Calculated properties

Formula & Symmetry & Case & Functional & Result & experimental value \\
\hline
AlSH & P1 & - & DD-RSH-CAM & theoretical energy gap 3.58 eV & - \\
anatase-type ZrO$_{2}$ & - & - & PBEsol & theoretical energy gap 3.90 eV & ZrO2 (phase not stated): band gap = 5.7 eV (approximate) \\
InIrZrMg & F-43m & - & PBEsol & K$_{0}$ 142 GPa & - \\
LaTeO$_{3}$F & P-1 & - & r2SCAN & average volume per atom 19.5 Å^3/atom & - \\
KNa2Sb & Fm-3m & +1.6% biaxial strain in the (001) plane & GW (G0W0@PBE) & theoretical energy gap 1.45 eV & KNa2Sb (cubic, Fm-3m): band gap = 1.0 eV (p-type photocathode) \\
Mo$_{3}$Nb$_{2}$Ta & Cmmm & - & HSEsol & theoretical energy gap 0.00 eV & - \\
Ge$_{2}$Sn$_{5}$C & Pmm2 & - & PBEsol & ΔE$_{f}$ 0.39 eV/atom & - \\
Pd$_{2}$In$_{4}$MgSr & Immm & - & HISS & wavenumber of the lowest-lying optical phonon at the Brillouin zone centre (negative if imaginary) 64.32 cm⁻¹ & - \\